Calculated properties

r2SCAN+rVV10 predicts that the reaction Zn-O-H* + ZrCl4 → Zn-O-ZrCl3* + HCl (next cycle's ligand exchange; following O-H* + ZnMe2 → O-ZnMe* + CH4 and then O-ZnMe* + H2O → O-Zn(OH)* + CH4; the grafted Zn is bonded to one O and one OH of the surface) on α-cristobalite SiO2(101) surface with 4.9 single silanol groups/nm² (simulation cell of area 1.63 nm²) has a zero-point correction to the activation barrier (from the adsorbed state) of -0.13 eV, a zero-point correction to the transition-state energy (relative to the separated reactants) of -0.11 eV, a zero-point correction to the adsorption energy before reaction of 0.02 eV and a zero-point correction to the reaction energy (from the separated reactants to the separated products) of -0.12 eV.

r2SCAN+rVV10 gives the reaction GeH3Cl(g) → GeH3* + Cl* (dissociative adsorption) at neighbouring atoms of two dimers in one row (bare Si and bare Si) on otherwise H-covered Si(001)-2×1 (2.36 nm² cell) a zero-point correction to the activation barrier (from the adsorbed state) of -0.02 eV, a zero-point correction to the transition-state energy (relative to the separated reactants) of 0.00 eV, a zero-point correction to the adsorption energy before reaction of 0.02 eV and a zero-point correction to the reaction energy (from the separated reactants to the product) of 0.03 eV.

r2SCAN+rVV10 predicts that the etch step *Zr + *OH + HF(g) + H2O(g) → *Zr-F + H2O(g) + H2O(g) (HF turning OH into H2O, with H2O as the proton's relay) on hydroxylated monoclinic ZrO2(001), with 7.5 bridging OH per nm² (1.07 nm² cell) has a zero-point correction to the activation barrier (from the adsorbed state) of -0.03 eV, a zero-point correction to the transition-state energy (relative to the separated reactants) of 0.13 eV, a zero-point correction to the co-adsorption energy of both molecules before reaction of 0.16 eV and a zero-point correction to the reaction energy (from the separated reactants to the separated products) of 0.00 eV.

r2SCAN+rVV10 predicts that the reaction CH2CH(CH3)2* → H* + CH2C(CH3)2(g) (β-hydride elimination; the group's β H atom goes to a surface Ge atom that is two bonds from its site) at the two atoms of one dimer (Ge-CH2CH(CH3)2 and Ge-H) on otherwise clean Ge(001)-2×1 (2.56 nm² cell) has a zero-point correction to the activation barrier of -0.18 eV and a zero-point correction to the reaction energy (to the separated products) of -0.14 eV.